Calculated properties

Formula & Space group & Case & Theory & Remark & Substitutional energy [eV] \\
\hline
tetragonal ZnPd$_4$Sr$_2$Si$_3$ & P$\bar{4}$m2 & Sb substituting for Si (4-fold site), 1 out of 12 & HSE06 & - & -0.7 \\
trigonal Ga$_2$In$_2$SeTe$_3$ & P3m1 & Cd substituting for In (site 1 of 2), 1 out of 8 & r2SCAN+D3(BJ) & - & 0.8 \\
Ge2ZrTiO6 & R3m & Al substituting for Ge (site 2 of 2), 1 in 6 & OFR2 & - & -0.9 \\
AlB2-type yttrium disilicide & - & Pt substituting for Si, 1 out of 16 & PBEsol & - & -3.1 \\
tetragonal Zn$_2$HgMg$_2$Se$_5$ & I$\bar{4}$m2 & I substituting for Se (next to 4 Mg), 1 out of 25 & r2SCAN & - & 1.8 \\
orthorhombic barium copper tin selenide & Ama2 & vanadium substituting for Sn, 1 out of 4 & PBEsol & - & -0.2 \\
cubic Fe$_{13}$Ge$_3$ & Pm$\bar{3}$m & Mo substituting for Ge, 1 out of 6 & r2SCAN & doubtful & 0.6 \\
rhombohedral Zr$_5$Hf$_3$N$_8$ & R$\bar{3}$m & Ti substituting for Zr (site 3 of 3), 1 out of 10 & SOGGA & doubtful: it includes the strain energy of another functional's geometry & 0.4 \\
orthorhombic Hg$_3$MgSe$_2$Te$_2$ & Cmm2 & As substituting for Se, 1 out of 8 & MACE-MPA-0 (machine-learned potential) & - & 1.0 \\
monoclinic GaIn$_5$P$_3$As$_3$ & Pm & Mg substituting for In (site 2 of 5), 1 out of 10 & HSE06 & doubtful: it includes the strain energy of another functional's geometry & 0.3 \\
hexagonal SnGaTi$_4$ & P$\bar{6}$m2 & Ge substituting for Ga, 1 out of 6 & LDA & doubtful: it includes the strain energy of another functional's geometry & -0.4 \\
rhombohedral W$_5$Ta$_2$ & R$\bar{3}$m & Hf substituting for W (next to 4 Ta and 4 W), 1 out of 20 & PBEsol & - & 0.6 \\
wolframite-type indium orthoniobate & - & Pt substituting for In, 1 out of 8 & AM05 & doubtful: it includes the strain energy of another functional's geometry & 4.3 \\
Sr2Mn2OSe2F2 & I4/mmm & S substituting for Se, 1 in 8 & SOGGA & doubtful: it includes the strain energy of another functional's geometry & -0.2 \\
monoclinic Zn$_5$MgSSe$_5$ & Cm & Sb substituting for Zn (site 1 of 5), 1 out of 15 & r2SCAN+D3(BJ) & doubtful: it includes the strain energy of another functional's geometry & 3.2 \\
Tl3TaS4 & I-43m & Pb substituting for Tl, 1 in 12 & rev-vdW-DF2 & doubtful: it includes the strain energy of another functional's geometry & 1.2 \\